When AgAlSeTe (Cc) (-2.4% biaxial strain parallel to (001)) is calculated with GGA-PBE, the longest Ag bond length in the first coordination shell is 2.778 Å and the strain component in the direction normal to (001) is 3.208 %.
When Zr2CoAg (Amm2) (-1.5% biaxial strain parallel to (010)) is calculated with GGA-PBE, the longest Ag bond length in the first coordination shell is 3.403 Å and the strain component in the direction normal to (010) is 2.316 %.
When AgCuAl2 (Cm) (+1.6% uniaxial strain parallel to [001]) is calculated with GGA-PBE, the longest Ag bond length in the first coordination shell is 2.979 Å and the average strain perpendicular to the loading direction is -0.659 %.
When Au7Ag (Pmmm) is calculated with GGA-PBEsol, the longest Ag bond length in the first coordination shell is 2.895 Å.